Calculated properties

formula; symmetry; method; heat of formation [eV/atom]
MnTaNb2S6; No. 182; r²SCAN+rVV10; -1.33
KLiTiF5; No. 129; r²SCAN+U; -3.37
Mg2(BO3)(OH); Pna21; r²SCAN+rVV10; -2.57
LaZnO2; No. 2; r2SCAN; -2.61